Simulation summary

GaSi₂Ti₈ (space group C2/m) by r2SCAN meta-GGA → average QTAIM atomic volume of Ti 13.4 Å3, average QTAIM atomic volume of Ga 23.3 Å3, average QTAIM atomic volume of Si 23.3 Å3
LiMnNaO₃ (space group C2/m) by HSE06 hybrid DFT → calculated direct band gap 3.82 eV
C₅H₁₁NO₅ (space group Cc) by HSE06 hybrid DFT → calculated E_g 6.9 eV
AsNiP₂Si (space group Cm) by r2SCAN meta-GGA → worst-axis ρ_0λ 22.8 ×10⁻¹⁶ Ω m²